[DFT-r2SCAN] NiAu₂, (001)-oriented film, about 13 Å thick, with Cu for the outermost Au (remark: doubtful): electron work function = 4.47 eV
[DFT (LDA)] Au₂CuZn₄ (R3̄m), neutral Zn vacancy (V_Zn) (13-fold site), 28-atom cell, from the pure elements (remark: doubtful: it includes the strain energy of another functional's geometry): defect formation enthalpy ΔHf = 1.87 eV